DFT results

formula, symmetry, system, functional, remark, result, experimental value
Rh₂LuCa, P4/mmm, -, r2SCAN, -, D_calc 9.140 g cm⁻³; avg. NN distance r_NN 2.878 Å; lattice parameter a 3.343 Å; unit cell dimension c 6.841 Å; average distance from the Lu site to its 8 nearest neighbors 2.837 Å, -
Co2RuSi2, I4/mmm, +2% biaxial strain in the (001) plane, PBEsol, -, volume per atom 12.2 Å³ per atom, -
MoLi₃O₃F₃, R3, at a pressure of 1.5 GPa, r2SCAN, -, static dielectric constant ε_0 9.2, -
ordered AlAs₀.₂₅P₀.₇₅, Pmm2, -, LDA, -, calculated lowest direct band-gap energy E_dir 1.301 eV, -
hcp Au, P6₃/mmc, -, r2SCAN+SOC, -, electronic DOS in a window of about ±0.2 eV centered on the Fermi energy 0.296 states/eV per atom; average electron speed at the Fermi level 13.11 10⁵ m/s, -
SnNi₂Sb, R3̄m, constrained to the Au₂SnSb lattice, HSE06, -, electronic DOS in a window of about ±0.2 eV centered on the Fermi energy 0.481 states/eV per atom; average electron speed at the Fermi level 7.106 10⁵ m/s, -
Ga2Se2Te, C2/m, -, WC, -, electronic DOS in a window of about ±0.4 eV centered on the Fermi energy 0.477 states/eV per atom, -
RuNi, Pmmn, -, HSE06, -, electronic DOS in a window of about ±0.2 eV centered on the Fermi energy 0.739 states/eV per atom; average electron speed at the Fermi level 4.777 10⁵ m/s, -
cinnabar-type HgSe, P3121, -, HSE06, -, calculated E_g 2.10 eV, HgSe (F-43m): band gap = 0.0 eV (zero-gap material)
TaZrTiSe₆, P3m1, "+1.5% biaxial strain in (0001), no Poisson relaxation", LDA, -, calculated E_g 0.00 eV, -
ordered Cd₀.₇₅Zn₀.₂₅S₀.₅Te₀.₅, R3m, -, PBEsol, -, lowest zone-center optical phonon frequency (negative if imaginary) 23.68 cm-1, -
Al₂Ru, Fddd, -, PET-OMAD-S (machine-learned potential), without LO-TO splitting, ω_max(Γ) 458 cm-1, -
ordered Ba₀.₅Sr₁.₅AuO₂I, Cm, -, MACE-MPA-0 (machine-learned potential), -, enthalpy of formation -2.00 eV per atom, -
IrO₂, P4₂/mnm, "under uniaxial strain of +2% in the [100] direction, other dimensions fixed", PBEsol, -, electronic DOS in a window of about ±0.2 eV centered on the Fermi energy 0.492 states/eV per atom; E_strain 4.356 meV atom⁻¹; uniaxial stress (tension positive) 6.510 GPa, -
MgSr₂Sb₂, Cmc2₁, -, r2SCAN, -, volume per atom 34.3 Å³ per atom, -
Mg₄CsPAs₂, P4/mmm, -, optPBE-vdW, -, enthalpy of formation -0.75 eV per atom, -
CoIrRuNb, Pmmm, at a pressure of 3 GPa, PBEsol, without LO-TO splitting, ω_max(Γ) 218 cm-1, -
SbInO3, R3c, -, BEEF-vdW, -, calculated E_g 2.67 eV, -
NbAu₃Se₄, P4̄3m, -, r2SCAN, -, directional harmonic mean hole mass ⟨1/m_h*⟩⁻¹ 0.431 m₀, -
GaSnTlF₆, P3, -, HSE06, -, calculated E_g 5.42 eV, -
AuYSi, P6₃mc, -, AM05, -, electronic DOS in a window of about ±0.2 eV centered on the Fermi energy 0.431 states/eV per atom, -
ordered Sc₀.₄Ga₀.₂Al₀.₄N, R3m, constrained to the Sc₂InAl₂N₅ lattice, HSE06, -, calculated E_g 1.84 eV, -
2H-WSe₂, P6₃/mmc, applied [112̄0]–[0001] shear of +1.5%, HSE06+D3, -, calculated E_g 1.52 eV, WSe2 (P63/mmc): band gap = 1.2 eV (n-type)
AlZnPS, R3m, -, r2SCAN, -, static dielectric constant ε_0 9.2, -